formula	system	method	remark	net Rh growth per cycle (100 °C) [atoms/nm²]	net Rh growth per cycle (200 °C) [atoms/nm²]	net Rh growth per cycle (300 °C) [atoms/nm²]
thermal ALD of Rh on Rh(111) from Rh(EtCp)(CO)2, then CH3CH(CH3)OH	doses: 10 Pa for 2 s then 100 Pa for 10 s, with 5 s purges	a mean-field microkinetic model on rev-vdW-DF2 (worse than guessing on published processes)	this model missed its lab check; the model has no sink for the precursor's carbon, so any that stays limits growth; no growth of Rh, with solid C favoured; that may be false, as this functional puts deposition too far uphill	0.00	0.053	0.15